| compound | system | method | remark | stable charge across the gap of Si0.5Ge0.5 [e] |
|---|---|---|---|---|
| O vacancy near the interface of SiO₂ on Si₀.₅Ge₀.₅(001) strained to Si | z = 4.5 Å into a-SiO₂ (z = 0 at interface 2), bonding neighbors: 2 Si | r²SCAN | one site in one model; shallow levels aren't counted | 0.00 |
| near-interface Si dangling bond (Ge, O and Si back bonds) with extra H in HfO₂/SiO₂/Si₀.₅Ge₀.₅(001) (Si₀.₅Ge₀.₅ strained to Si) | 0.4 Å into Si₀.₅Ge₀.₅ from interface 4, the lower-side (001) Si₀.₅Ge₀.₅–SiO₂ interface | HISS | one site in one model; shallow levels aren't counted; a lower structure may be missing | 0.00 |